First-principles data

| Crystal | Space group | Theory | Resistivity ρ at 300 K [micro-ohm cm] |
|---|---|---|---|
| cubic SnAuAg | F-43m | DFT (PBEsol) | 19 |